| Crystal | Symmetry | Case | Method | Remark | Calculated band gap E$_{g}$ [eV] |
|---|---|---|---|---|---|
| Rb2GeS3 | C2/m | +1.5% biaxial strain in the (001) plane | HSE06@PBE | - | 3.34 |
| MoSeTe | - | sheet | WC | doubtful: the gap is so narrow that the bands may be crossed or inverted | 0.08 |
| PbS2O5 | P21/c | +1% biaxial strain in the (001) plane | HSE06@PBE | - | 4.99 |
| monoclinic CaHfTa$_{2}$O$_{8}$ | P2 | -1.6% uniaxial deformation along [001] | HSE06@PBE | - | 5.98 |
| monoclinic ScGa$_{3}$Al$_{4}$N$_{8}$ | Cm | - | PBEsol0 | - | 5.04 |
| SrPbRu2O6 | Imm2 | - | DFT-HSE06 | - | 0.00 |
| CrI2 | P21 | - | PBE+D3(BJ) | - | 0.22 |
| LiVF3 | R-3 | -1.5% biaxial strain in the (0001) plane | DFT-PBEsol | - | 1.93 |
| tetragonal FePt$_{3}$ | P4/mmm | external pressure of 1.5 GPa | DFT-r2SCAN | - | 0.00 |
| orthorhombic CdHgZnSe$_{3}$ | Imm2 | - | DFT-PBEsol | doubtful: the gap is so narrow that the bands may be crossed or inverted | 0.04 |
| orthorhombic Cd$_{2}$ZnS$_{3}$ | Imm2 | external pressure of 3 GPa | DFT (LDA) | - | 1.10 |
| VTiC2 | P-6m2 | - | MS2 | - | 0.00 |